First-principles data

Within LAK ΔSCF on r²SCAN geometries, the nearest metal to an H on metal at interstitial H (charge -1) in low-density amorphous structure of InGaZnO4 at 4.75 grams per cubic centimetre (remark: not checked against measurements; a learned potential made the glass; without the cell's charged background, about 0.2 eV higher per unit of positive charge; some sites aren't minima in HSE06; some sites include a lasting rearrangement of the glass; most sites probably have a lower form) is found to have a minimum In 3d core-level binding-energy shift over 10 In sites (relative to the In mean in the defect-free film) of -0.59 eV, a ΔBE(In 3d) relative to the In mean in the defect-free film (max of 10 In sites) of 0.56 eV, a ΔBE(In 3d) vs. the defect-free film's In mean, avg. of the 6 sites bonded to 4 O + 1 H of -0.20 eV and a ΔBE(In 3d) vs. the defect-free film's In mean, avg. of the 3 sites bonded to 5 O + 1 H of -0.10 eV.